DFT results

Calculations on In on Zr's site in monoclinic ZrO2 [P21/c] (charge 0, spin 1/2, about C1 symmetry, nucleus: O with 2 Zr at 2.09 to 2.13 Å and 1 O at 2.33 Å, with the most spin) with HSE06 (remark: a lower, rearranged state exists) yield a p-projected spin magnetization within the atom's PAW sphere of 0.546 electrons.
Calculations on Ti_Hf-C_O in orthorhombic hafnia [Pca2₁] (charge -1, spin 1/2, on the O site with 3 Hf at a mean 2.10 Å, about C1 symmetry, nucleus: O with 2 Hf at 2.02 to 2.12 Å and 1 Ti at 2.10 Å, 2.66 Å from the atom with the most spin) with HSE06 (remark: this charge is never the stable one; the electron may be partly the host's own) yield a p-projected spin magnetization within the atom's PAW sphere of 0.027 electrons.